monoclinic Nb₅V in C2/m, (010) surface, 20.4 Å slab by PBEsol → DOS within ~0.2 eV of E_F 1.443 states/eV per atom
tetragonal LaRhNiP₂ in P4/nmm, (100) surface, 10.2 Å slab by r2SCAN → DOS within ~0.2 eV of E_F 0.413 states/eV per atom
tetragonal Cr₂B, (101) surface, 9.8 Å slab by PBEsol → DOS within ~0.2 eV of E_F 1.006 states/eV per atom
monoclinic Zr₂TiN₂ in C2/m, (010) surface, 6.9 Å slab by WC → DOS within ~0.2 eV of E_F 0.588 states/eV per atom
tetragonal Ni₅Cu in P4/mmm, (101) surface, 7.2 Å slab by PBEsol → DOS within ~0.2 eV of E_F 1.561 states/eV per atom, degree of spin polarisation around E_F -78.23 %, largest single-site spin moment (m_max) 0.755 μ_B
monoclinic ZrTi₃V₂C₆ in C2/m, (110) surface, 8.7 Å slab by BLYP → DOS within ~0.2 eV of E_F 0.378 states/eV per atom
tetragonal AgCu₃ in P4/mmm by r2SCAN → DOS within ~0.2 eV of E_F 0.289 states/eV per atom
tetragonal CaTaIr in P4/nmm, (101) surface, 3.7 Å slab by r2SCAN → DOS within ~0.2 eV of E_F 1.182 states/eV per atom